MoSi3C4 [Pmm2] / DFT-LDA / electronic DOS in a window of about ±0.4 eV centered on the Fermi energy: 0.305 states/eV per atom / Hill shear modulus: 120.4 GPa / VRH Young's modulus: 307.0 GPa / isotropic Poisson ratio (VRH): 0.275
Zn3In(001) slab [Cmcm], 8.4 Å film / v2-sregTM / electronic DOS in a window of about ±0.2 eV centered on the Fermi energy: 0.320 states/eV per atom
SrZn [Pnma], (001) surface, 12.4 Å film / optB88-vdW / vacuum work function: 2.81 eV
Y2VO5 [C2/c], Ca-on-vanadium substitution (Ca(V)), 1 in 4 / DFT (PBEsol) / net magnetic moment of the simulation cell (spin only): 1 μB / largest single-site spin moment (m_max): 0.326 μB
SrGeN2 [I-42d], (110) surface, 4.0 Å film / HSE06 hybrid DFT / specific surface energy: 1.09 J/m²
Mn2Fe3Pd [C2/m] / DFT (PBEsol) (remark: doubtful) / enthalpy of formation: 0.07 eV per atom
RhCoZnAl(110) slab [F-43m], 6.2 Å film / HSE12s / net magnetization: 0.45 μB/atom
SnSSe [P63mc], neutral Se vacancy (VSe), 24-atom cell, from the pure elements / DFT-LDA / ΔE_f: 1.35 eV
ZnAl2Se4 (zinc aluminum selenide) [I-42m], (101) surface, 14.6 Å film / r2SCAN meta-GGA / E_vac − E_CBM: 3.81 eV
Y8C3NS4 [R-3m], neutral S vacancy (VS) (site 2 of 2), 32-atom cell / AM05 / electronic DOS in a window of about ±0.4 eV centered on the Fermi energy: 0.244 states/eV per atom
Y2SiSe [R-3m] / DFT (PBEsol) / enthalpy of formation: -1.37 eV per atom
Ru2IrCuAl4 [P4/mmm], Ga-on-Al substitution (GaAl), 1 in 16 / DFT (PBEsol) / electronic DOS in a window of about ±0.4 eV centered on the Fermi energy: 0.328 states/eV per atom
W2Mo5 [I4/mmm], neutral W vacancy, 35-atom cell, Mo-rich / r2SCAN meta-GGA / ΔE_f: 3.16 eV
AmI2 (americium(II) iodide) [P21/c], (001) surface, 15.2 Å film / PBEsol+U (remark: doubtful: it includes the strain energy of another functional's geometry) / specific surface energy: 0.30 J/m²
TiMo8 [I4/mmm], neutral Ti-on-Mo antisite (next to 6 Mo and 2 Ti), 27-atom cell / r²SCAN+rVV10 / electronic DOS in a window of about ±0.4 eV centered on the Fermi energy: 0.578 states/eV per atom
SrIrNiZn(11-20) slab [R3m], 6.3 Å film / SevenNet-0 (machine-learned potential) / specific surface energy: 1.30 J/m²